We ran rev-vdW-DF2 on Hf(HCl)(NH)Cl₂ on the Hf/N-terminated (100) surface of HfN and found that its Hf-N bond length within the adsorbate is 1.94 Å and its N-H bond length within the adsorbate is 1.02 Å.